Crystal	Symmetry	System	Theory	Remark	Result	measured
WMo3O12	Pm	-1% biaxial strain in the (001) plane	rev-vdW-DF2	-	mean atomic volume 13 A^3/atom	-
RuPdZn2	Pmm2, No. 25	ε_biax = +0.5% in the (010) plane	LDA	-	mean atomic volume 13 A^3/atom	-
wurtzite GaN	P63mc	-	GW (G0W0 from PBEsol)	-	computed VBM–CBM gap 3.2 eV	band gap = 3.5 eV (hexagonal, 0 K)
Pb4TeSe3	Pm-3m	-1.2% uniaxial strain along [111]	GFN1-xTB (tight binding)	without LO-TO splitting	highest Γ-point phonon frequency 113 1/cm	-